## MgAuGa3 (P21/m)
DFT (r2SCAN) results
field gradient Vzz (Mg): 1.23 ×10²¹ V/m²
field gradient's asymmetry (Mg): 0.06
quadrupole coupling size (Mg): 5.90 MHz
highest NQR line (Mg): 1.77 MHz

## Nb₁₂Au₃Al (Pmmm, #47)
DFT (r2SCAN) results
states at the Fermi level per eV per atom of its element (Nb 4d): 1.59
states at the Fermi level per eV per atom of its element (Au 5d): 0.31
states at the Fermi level per eV per atom of its element (Al 3p): 0.33